Simulation summary

- HfV$_4$C$_3$ (space group P6$_3$/mmc), +1% strain applied along the [0001] axis: PBEsol density of states within about 0.4 eV of the Fermi energy 0.685 states/eV per atom, energy relative to the unstrained structure 1.096 meV per atom, longitudinal stress in uniaxial tension (+) or compression (−) 3.201 GPa
- HfNbTi$_2$O$_8$ (space group Pmmm), -1% isotropic strain within the (100) plane: PBE largest atomic spin magnetic moment 0.165 μB, energy relative to the unstrained structure 2.701 meV per atom, half-trace of the in-plane stress tensor (compression negative) -3.473 GPa
- WMo$_2$VSe$_8$ (space group Pm): r2SCAN+D3(BJ) density of states within about 0.4 eV of the Fermi energy 0.351 states/eV per atom
- SrPbTi$_2$O$_6$ (space group I4mm), uniaxial strain ∥ [001]: -2.25%, transverse dimensions constant: PBEsol energy relative to the unstrained structure 3.009 meV per atom, longitudinal stress in uniaxial tension (+) or compression (−) -3.740 GPa
- PbMnS$_3$ (space group P6$_3$mc): LDA (remark: doubtful) density of states within about 0.2 eV of the Fermi energy 0.235 states/eV per atom, spin polarization near the Fermi level -3.14 %
- CdS (space group P63mc): PBE E$_{form}$ -0.64 eV atom⁻¹ [measured: CdS (hexagonal, P63mc): formation enthalpy = -161.9 kJ/mol]
- ordered Sc$_{0.625}$Al$_{0.375}$N (space group R$\bar{3}$m): LDA calculated minimum direct band gap 1.410 eV
- InGa2Al3N6 (space group Cm), +0.5% uniaxial strain along [001]: PBEsol CBM effective mass 0.23 m_0